DFT (PBE) run on AgBiSCl2 (Cmcm), (100) surface, 8.0 Å film finished: calculated lowest direct band-gap energy E_dir = 1.472 eV
PW91 run on SnSe₂ (I4̄2d, no. 122), (1 1 0) face, 22.3 Å thick finished: calculated lowest direct band-gap energy E_dir = 1.068 eV [observed: SnSe2 (phase not stated): smallest direct gap 1.97 eV (single crystal, 77 K, allowed direct transitions, n-type, optical absorption)]
HSE06@PBE run on ordered Cd₀.₅Zn₀.₅S (P3m1, no. 156) finished: calculated lowest direct band-gap energy E_dir = 2.429 eV
HSE06@PBE run on ordered Hg₀.₅Cd₀.₅S (P6₃mc, no. 186), (101̄0) face, 3.6 Å thick finished: calculated lowest direct band-gap energy E_dir = 2.164 eV
DFT (PBEsol) run on GeSb2Se2Te2 (R3m), sheet, 1 layer (remark: doubtful: the gap is so narrow that the bands may be crossed or inverted) finished: calculated lowest direct band-gap energy E_dir = 0.301 eV
HSE06 hybrid DFT run on ordered MgS₀.₅Se₀.₅ (P3m1, no. 156), (112̄0) face, 6.2 Å thick finished: calculated lowest direct band-gap energy E_dir = 3.823 eV
HSE06@PBE run on ordered AgAl₀.₅Ga₀.₅AsI (C2, no. 5), (1 0 0) face, 9.2 Å thick finished: calculated lowest direct band-gap energy E_dir = 1.484 eV
HSE06 hybrid DFT run on ordered CsGaBr₁.₅Cl₁.₅ (Fmm2, no. 42), (1 1 0) face, 11.3 Å thick finished: calculated lowest direct band-gap energy E_dir = 1.783 eV
HSE06@PBE run on ZnCd3Se4 (I-42m), sheet, 2 layers finished: calculated lowest direct band-gap energy E_dir = 2.201 eV
DFT (PBEsol) run on ordered Ga₀.₂Al₀.₈As₀.₈Sb₀.₂ (R3m, no. 160), (112̄0) face, 6.1 Å thick (remark: doubtful: the gap is so narrow that the bands may be crossed or inverted) finished: calculated lowest direct band-gap energy E_dir = 0.093 eV
DFT (PBEsol) run on ordered In₀.₅Ga₀.₅Se₀.₅Te₀.₅ (R3m, no. 160), ultrathin sheet, 1 ML finished: calculated lowest direct band-gap energy E_dir = 1.704 eV
GLLB-SC run on zinc-blende ZnS finished: calculated lowest direct band-gap energy E_dir = 3.755 eV [observed: band gap 3.54 eV (sphalerite, 298 K)]